Mo2W2SeTe7 in No. 156, ε_[1-100] = +2%, uniaxial; GLLB-SC; electron band mass: 0.68 m0
WSr3O6 in No. 225, constrained to the Ba3WO6 lattice; DFT-PBEsol; electron band mass: 0.79 m0
TiPb2O4 in No. 139; TASK (remark: doubtful); electron band mass: 0.74 m0
C10H10Br4N2Zn in No. 14, constrained to the C10H10Cl4N2Zn lattice; HSE06+D3(BJ); electron band mass: 3.00 m0
CoZnKH6 in No. 149; DFT-r2SCAN; electron band mass: 1.25 m0
MnSe in No. 166; DFT-PBEsol (remark: doubtful); electron band mass: 0.71 m0
Be2Si2P3Bi in No. 5; DFT-PBEsol; electron band mass: 0.22 m0
CuBS2 in No. 4, ε_[001] = -0.75%, uniaxial; DFT-HSE06 (remark: doubtful); electron band mass: 0.92 m0
SiF4 in C2/c; HSE06+D3(BJ); electron band mass: 0.64 m0
SnZrS2Se2 in No. 156, +1.2% (0001) biaxial strain; r²SCAN+D3(BJ); electron band mass: 0.46 m0
Bi4SrBaO12 in No. 12, -0.8% (001) biaxial strain; optPBE-vdW; electron band mass: 0.42 m0
AgNCO in No. 11, under an applied pressure of 1.5 GPa; HSE06+D3; electron band mass: 1.67 m0